Compound & Space group & System & Functional & Remark & Binding-energy shift of the Mo 3d photoemission peak from its position in the defect-free material [eV] & Initial-state contribution to the Mo 3d core-level shift relative to the perfect crystal [eV] & Final-state relaxation contribution to the Mo 3d BE shift from the perfect-lattice value [eV] \\
\hline
molybdenite (MoS$_{2}$) & P6$_{3}$/mmc, no. 194 & O-for-S substitution complexed with a Nb-for-Mo substitution, 2H polytype, at the measured lattice, charge -1, atom: Mo with 1 O at 2.07 Å and 5 S at 2.39 to 2.41 Å, 2.1 Å from the defect & r2SCAN ΔSCF & such values missed their lab check, which had only other elements & -0.27 & -0.26 & -0.01 \\